Task: estimate the HSE06 result for a substitutional Al impurity at the Zn site (Al$_{\mathrm{Zn}}$) in cubic Zn$_{4}$SeS$_{3}$ in P$\bar{4}$3m, No. 215 (ordered alloy).
Answer: distance between Al and its nearest neighbor S in the +1 charge state 2.28 Å and Al dopant offset from the lattice site at q = +1 0.01 Å